Compound & Symmetry & Case & Functional & Remark & Result \\
\hline
3C-SiC (F-43m) with Sb on 6.25% of the Si sites (3.0×10²¹ cm⁻³) & - & periodic array of neutral dopants, at the undoped r2SCAN lattice, no spin-orbit coupling & TASK on r²SCAN geometries & not checked against measurements & free-electron-to-donor ratio n/ND 1 \\
originally adsorbate-free Si(100) with buckled dimer rows in p(2×2) order, with 10.2 Br nm⁻² added by adsorption & - & in-plane supercell area: 1.18 nm2 & r²SCAN+rVV10 & a rebuilt layer, which a real surface needn't reach & q_Br from Bader charge analysis, averaged over added Br with 1 Si in the first coordination shell -0.67 e; d_Br-Si (avg.), added Br bound to 1 Si 2.227 angstrom \\
elementary step CH3CH(CH3)CH3* → CH3CH(CH2)CH3* + H* on the Al-terminated (110) surface of γ-TiAl & - & - & harmonic transition-state theory on optB88-vdW//rev-vdW-DF2 & the same calculation in rev-vdW-DF2 missed its lab check on barriers & log10 of the forward rate constant in s⁻¹ at 200 °C -3.6; log10 of the forward rate constant in s⁻¹ at 300 °C -0.9; log10 of the forward rate constant in s⁻¹ at 400 °C 1.1; reactive sticking coefficient at 300 °C (log10) -12.6 \\
MoO2(NH2)Br2* dissociation to MoO2(NH)Br2* and H* on the Mo/N termination of β-Mo2N(001) & - & - & harmonic transition-state theory on r²SCAN+rVV10//rev-vdW-DF2 & the same calculation in rev-vdW-DF2 missed its lab check on barriers & log10 of the forward rate constant in s⁻¹ at 200 °C -3.8; log10 of the forward rate constant in s⁻¹ at 300 °C -0.8; log10 of the forward rate constant in s⁻¹ at 400 °C 1.3; log₁₀(k_−1/s⁻¹), reverse step, per site with θ = 1 for each reacting adsorbate, T = 300 °C 2.1 \\
amorphous Ga-Zn oxide (Ga:Zn = 2:1) & - & O atom (neighbours Ga at 1.82 Å (which has 3 O), Zn at 1.96 Å (4 O), Zn at 2.15 Å (4 O), Zn at 2.26 Å (4 O); 2.37 Å from the defect) at an O vacancy (charge +1; the missing O was bonded to 2 Ga and 1 Zn; nearest metals Ga at 1.7 Å, Ga at 1.8 Å, Zn at 2.2 Å, Zn at 3.0 Å and Ga at 3.0 Å) & DFT (r2SCAN) & not checked against measurements; a learned potential made the glass; this form is never the stable one in HSE06 & isotropic hyperfine interaction constant of the ¹⁷O nucleus -38.2 MHz; principal value of A(¹⁷O) with the smallest magnitude -27.4 MHz; intermediate-magnitude ¹⁷O A-tensor principal component -27.7 MHz; ¹⁷O hyperfine principal value (largest in magnitude) -59.5 MHz \\
free pair of neutral argon and lutetium atoms & - & lowest state found, E(AB) − E(A) − E(B) & scalar-relativistic MP2 & not checked against measurements & interaction energy at a separation of 2.8 Å 0.343 eV \\
AlN(0001) slab in which three of every four top aluminum atoms carry NH2 and the fourth carries NH3 & - & reaction N-H* + Ru(EtCp)(dmpd) → N-Ru(EtCp)* + Hdmpd (Ru(EtCp)(dmpd) = (2,4-dimethylpentadienyl)(ethylcyclopentadienyl)ruthenium), 1.00 nm² periodic slab, gas held at 10 Pa & transition-state theory on r²SCAN+rVV10 & this method missed its lab check on sticking probabilities; a higher saddle may lie on the way; crowded by its periodic images; the polar slab has an unscreened field & Arrhenius activation energy for reaction from the adsorbed state (250 °C) 2.74 eV; log10 of the prefactor of the reaction from the adsorbed state in s⁻¹ at 250 °C 12.7; log10 of the forward rate constant from the adsorbed state (s⁻¹) at 250 °C -13.7; log10 of the back-reaction rate constant in s⁻¹ at 250 °C 7.7; base-10 logarithm of the reactive sticking coefficient, 250 °C -24.7 \\
a-InZnO (In:Zn = 5:1) & - & In atom (neighbours O at 2.10, 2.12, 2.15, 2.18 and 2.22 Å; nearest metal In at 3.20 Å; 3.93 Å from the defect) at an O vacancy (charge +1; the missing O was bonded to 3 In; nearest metals In at 2.1 Å, In at 2.5 Å, In at 2.6 Å, In at 3.1 Å and In at 3.3 Å) & LAK on r²SCAN geometries & not checked against measurements; a learned potential made the glass; it may ionize in a larger cell; the isotropic part lacks core polarization; this form is never the stable one in HSE06 & A_iso(¹¹⁵In) 109 MHz; smallest-magnitude principal value of the ¹¹⁵In hyperfine tensor 108 MHz; intermediate-magnitude principal value of the ¹¹⁵In hyperfine tensor 109 MHz; ¹¹⁵In HFCC (largest-magnitude principal component) 111 MHz \\
low-density a-InGaZnO4 model with ρ = 5.24 g·cm⁻³ & - & O atom (bonded to 2 In, 1 Ga and 1 Zn at 1.88 to 2.21 Å), defect-free, melt-quenched sample 3 & HSE06 on r²SCAN geometries & such values missed their lab check; a learned potential made the glass & electric quadrupole coupling constant C_Q of the O-17 nucleus 3.01 MHz \\
first transition state in the aqueous cleavage of the Si-Si bond of SiH(OH)2-SiH3 (a cluster model of silicon) by F⁻ & - & 3 further explicit waters, etchant at 1 mol/L, associative path; at this point: Si-F forms & B3LYP-D4/C-PCM & - & r(Si–Si_leaving) 2.338 angstrom; abs(ν_imag) 61 cm^-1; silicon–fluorine separation along the forming bond 2.256 angstrom; angle between the incoming and leaving groups at the reaction center 75 ° \\
glassy HfSiO4 & - & reaction Si-O + H2O → Si-OH + H-O of one molecule with one Si-O bond, for one 1.59 Å Si–O bond chosen for a low-energy transition state, attacked Si bonded to 4 O, leaving O bonded to 1 Si and 1 Hf with a bond angle of 117° & r²SCAN+rVV10 & not checked against measurements; a learned potential made the glass; other bonds change too; the search is unsure in glasses with a metal & energy of the pre-reaction complex relative to the gas-phase molecule and the bare glass -1.80 eV \\
Si-N bond breaking by HF(aq) together with H3O⁺(aq) in a cluster model of polysilazane or H-rich silicon nitride (SiH2(NH2)-NHSiH3) & - & 3 more waters included explicitly, 1 mol dm⁻³ etchant with its components already associated, proceeds associatively & LC-ωPBE-D3(BJ)/SMD//B3LYP-D4 & this method missed its lab check & Gibbs energy change ΔG for forming the prereaction complex from the separated reactants at 25 °C -25.8 kJ/mol; free energy of intermediate 1 (adduct) at 25 °C with respect to the separated reactants -29.6 kJ/mol; free energy of the second transition state (4 hydrogen transfers) with respect to the isolated reactants at 25 °C -17.8 kJ/mol; G(INT2, adduct) − G(separated reactants) at 25 °C -60.9 kJ/mol; free energy of the third transition state (Si–F bond forming, hydrogen transfer) with respect to the isolated reactants at 25 °C -38.2 kJ/mol; relative Gibbs energy of intermediate 3 (adduct, 25 °C, separated reactants = 0) -74.4 kJ/mol \\
gas-phase reaction WOF4(PMe3) → WOF4 + PMe3 & - & - & a collision-limit estimate on CCSD(T)//PBE0-D3(BJ) & not checked against measurements & log10(k∞,max/s⁻¹) at 200 °C 6.8; log10(k∞,max/s⁻¹) at 300 °C 8.7; log10(k∞,max/s⁻¹) at 400 °C 10.0 \\
MoOI2 on Si-terminated Mo3Si(110) & - & - & RPBE//rev-vdW-DF2 & the same calculation in rev-vdW-DF2 missed its lab check on binding energies & ΔG_ads (harmonic approximation, 200 °C, 10 Pa) -1.26 eV; ΔG_ads (harmonic approximation, 300 °C, 10 Pa) -0.95 eV; ΔG_ads (harmonic approximation, 400 °C, 10 Pa) -0.64 eV \\
ligand-transfer intermediate in the gas-phase reaction Ti(CH3)Cl3 + Al(CH3)3 → Ti(CH3)2Cl2 + Al(CH3)2Cl & - & singlet state, after bond formation but before bond cleavage & ωB97X-D3(BJ) & - & length of the Ti–Cl bond that is cleaved in the reaction 2.57 angstrom; bond order (Mayer) of the Ti–Cl bond broken on going from reactants to products 0.50; length of the Al–C bond that is cleaved in the reaction 2.03 angstrom; bond order (Mayer) of the Al–C bond broken on going from reactants to products 0.71; Ti–C distance (bond formed in the reaction) 2.43 angstrom; Ti-C Mayer bond order (bond formed by the reaction) 0.50 \\
ZnO & P63mc, #186 & Sc substituting for Zn at the I2 intrinsic stacking fault on (0001), net charge +1 e & DFT (r2SCAN) & not checked against measurements & dopant segregation energy at the site closest to the fault plane, taken from the side of the polar fault with the lower dopant energy, negative values meaning segregation is favored 0.142 eV; dopant segregation energy at the most favorable site near the fault, taken from the side of the polar fault with the lower dopant energy, negative values meaning segregation is favored 0.003 eV \\
the gas-phase dissociation GaH(NMe2)2 → GaH(NMe2) + NMe2 & - & - & r²SCAN-D4//ωB97X-D3(BJ) & not checked against measurements & bond dissociation energy at 0 K 2.92 eV \\
interstitial H in amorphous In-Ga-Zn oxide (In:Ga:Zn = 2:1:3) & - & charge +1, as a hydroxyl whose O is bonded to Zn at 2.01 Å, Ga at 2.19 Å, In at 2.21 Å, with the next O 1.8 Å from H & DFT (r2SCAN) & a learned potential made the glass; this method's wavenumbers just missed their lab check & harmonic ν(O-H) 3428 cm^-1; interatomic distance of the O–H bond 0.980 angstrom; QTAIM charge of H 0.58 e \\
C substituting for Si at the (011) twin boundary in C54 TiSi2 & - & 0.88 at./nm² of solute, a < b < c & PBEsol + Landauer transport & the same calculation in r2SCAN missed its lab check on pure metals' clean boundaries & segregation-induced change in GB specific resistance 0.036 fΩ m²; AR 0.814 fΩ m²; average probability of electron reflection 33.2 %; Landauer conductance per unit area 0.4081 ×10¹⁵ S/m² \\
bare rutile TiO2(110) & - & ordered monolayer of the thiol C8H18S (R-SH → RS* + H*, R = octyl, H* on a surface anion) & optB88-vdW on rev-vdW-DF2 geometries & this kind of calculation missed its lab check; sensitive to the slab's thickness; at one density or more, not every molecule is bonded to the surface; at one density or more, protons moved, so the layer isn't quite the equation's product & coverage Γ of lowest E per molecule (tested at 2.61, 3.49 and 5.23) 3.49 molecules/nm² \\
NiAl & Pm-3m, #221 & Pd_Al at the (112) APB, R = 1/2[11-1] & DFT (r2SCAN) & not checked against measurements & ΔE_seg (site adjacent to the fault plane, nearest position, negative = segregation favored) -0.740 eV \\
a single Al adatom on Al(111) with Ta in a quarter of its top layer & - & - & transition-state theory on PBEsol with r²SCAN+rVV10's prefactor & not checked against measurements; the added element's arrangement is assumed & k_hop per path along the easiest direction (T = 25 °C) 1.3e+06 s⁻¹; k_hop per path along the easiest direction (T = 100 °C) 2.2e+07 s⁻¹; k_hop per path along the easiest direction (T = 250 °C) 5.7e+08 s⁻¹; k_hop per path along the easiest direction (T = 400 °C) 3.5e+09 s⁻¹ \\
hydroxylated m-ZrO2(-111) with 4.5 bridging OH/nm² & - & MoOF4 adsorbed, 1.33 nm² periodic slab, gas held at 10 Pa & transition-state theory on optB88-vdW//r²SCAN+rVV10 & not checked against measurements; includes a rearrangement of the surface & log10 θeq of the intact molecule at 250 °C, neglecting reactions 0.0 \\
reaction SiO* → O* + Si* on Si-terminated hexagonal MoSi2(10-11) & - & - & r²SCAN+rVV10//rev-vdW-DF2 & not checked against measurements & ΔE of reaction with adsorbates at infinite separation -0.40 eV \\